Simulation summary

MACE-MPA-0 (machine-learned potential) gives TaNb₂WC₄ in Pmm2, No. 25 (+4.5% biaxial strain parallel to (001)) a volume per atom of 11.9 Å3/atom. PBE predicts that RuCo in Cm, No. 8 (uniaxial [001] strain of -3%) has an electronic DOS in a window of about ±0.2 eV centered on the Fermi energy of 1.252 states/eV per atom, a near-E_F spin polarization of -2.08 % and a maximum local spin moment of 0.803 Bohr magnetons. PET-OMat-S (machine-learned potential) gives MgMnTe2 in P3m1 (remark: without LO-TO splitting) a highest Γ-point phonon frequency of 262 cm-1. mBJ predicts that SiGe₅N₈ in Pm, No. 6 (uniaxial [001] strain of +1.5%) (remark: doubtful) has a direction-averaged hole mass m_h (harmonic mean) of 5.259 mₑ. PBE predicts that TaNbWC3 in P3m1 (-1.5% biaxial strain in the (0001) plane, other dimensions held) has an electronic DOS in a window of about ±0.2 eV centered on the Fermi energy of 0.395 states/eV per atom, an E(ε) − E(0) of 13.06 meV per atom and an average in-plane stress (tensile positive) of -12.33 GPa. rev-vdW-DF2 gives SnGe₇S₂Se₆ in Pm, No. 6 (-0.8% biaxial strain parallel to (001)) a volume per atom of 23.1 Å3/atom. rev-vdW-DF2 gives Sn₄SiC₃ in P3m1, No. 156 a volume per atom of 18.0 Å3/atom. r2SCAN predicts that Hf₃TeSSe₄ in Cm, No. 8 (remark: doubtful) has a conduction-band effective mass of 0.45 mₑ.